Formula  Symmetry  System  Theory  Remark  Density of states within about 0.2 eV of the Fermi level [states/eV per atom]
ScRhPtIn  -  (100) film, ca. 11 Å thick, outermost indium exchanged for tin  BEEF-vdW  doubtful  0.484
Ag4Al5  I4/mmm  (100) surface, 8.6 Å film  r2SCAN meta-GGA  doubtful  0.313
LaZnGe2  #63  -  HSE12s  -  0.279
Mo2VS3Se3  Cm  -  DFT-LDA  -  0.407